We ran r2SCAN+rVV10 on Na5Ir8B8 (I4/mmm) and found that its computed E_gap is 0.00 eV.
We ran HSE06 on KPbF3 (Pnma) and found that its computed E_gap is 4.66 eV.
When Cs3BSe3 (R-3c) is calculated with HSE06, the computed E_gap is 2.91 eV.
We ran DD-r2SCANH with spin-orbit coupling on YBi2O4I (P4/mmm) and found that its computed E_gap is 2.30 eV.